Simulation summary

We ran DFT-PBEsol on K2AgCoF6 in Fm-3m and found that its energy of formation is -2.03 eV/atom.
When HfNi2Si2 in I4/mmm is calculated with DFT-PBEsol, the density of states within about 0.2 eV of the Fermi level is 0.526 states/eV per atom.